DFT results

Formula & Symmetry & Case & Theory & Calculated band gap [eV] \\
\hline
ordered InSe$_{0.5}$Te$_{0.25}$S$_{0.25}$ & - & 2D sheet & HSE06 & 2.19 \\
cobalt nickel silicide (Co$_2$NiSi$_6$) & P-3m1 & (10-10) surface, 13.1 Å thick film & PBEsol & 0.00 \\